Computed values

| formula | symmetry | case | method | remark | result |
|---|---|---|---|---|---|
| Ga2Cu4Pt5Ni | C2/m, No. 12 | at 4 gigapascals | r2SCAN meta-GGA | - | theoretical electronic band gap 0.00 eV |
| HfIn2N2 | R-3m, No. 166 | - | BEEF-vdW | - | harmonic mean of the directional hole effective masses 0.199 m0 |
| Sn2ZnTi6 | P-62m, No. 189 | - | PET-MAD-S 1.6 (machine-learned potential) | doubtful: it relaxed to a cell whose proportions differ from the given one's by over 8% | bulk modulus K 105 GPa |
| NiV2 | Fmmm, No. 69 | ε_biax = -1% in the (010) plane | HSE06 hybrid DFT | - | wavenumber of the lowest-lying optical phonon at the Brillouin zone centre (negative if imaginary) 127.5 cm⁻¹ |
| AlHfZr6 | P-6m2, No. 187 | - | HSE06 hybrid DFT | - | near-Fermi-level density of states (DOS, window half-width ≈ 0.2 eV) 0.548 states/eV per atom; G_VRH 52.56 GPa; polycrystalline Young's modulus (Hill) 134.5 GPa; C11 167.8 GPa; C12 69.39 GPa; C13 62.48 GPa |
| Ge2Sn2Si3C | Amm2, No. 38 | - | DFT (PBEsol) | - | longitudinal acoustic velocity (polycrystalline average) 5.427 km/s; polycrystalline transverse sound velocity 3.127 km/s; Θ_D (elastic) 372.9 K |
| InYSbAsO8 | I-4m2, No. 119 | - | MACE-MPA-0 (machine-learned potential) | without LO-TO splitting | maximum zone-center phonon frequency (no LO-TO splitting) 849 cm⁻¹ |
| NbNiSi2 | P4/nmm | - | PET-OMat-S (machine-learned potential) | - | bulk modulus K 168 GPa |